According to LDA, a (001) film of Sc4TiSb5 (about 14 Å thick ({100} on the underlying cubic axes), with La for the outermost Sc) has a WF of 4.65 eV. At the LDA level, the AlPt5 (110) surface in P4/mmm, No. 123 (9.8 Å film) shows a WF of 5.64 eV. At the HSEsol level, the AuBr4Cl2Cs2Cu (100) surface in I4/mmm, No. 139 (3.7 Å film) shows a computed smallest valence-to-conduction band gap at the same k-point of 1.532 eV. According to HSE06, the BaCuMnSe3 (110) surface in Cmcm, No. 63 (7.6 Å film) has a maximum site-projected spin moment of 4.352 Bohr magnetons.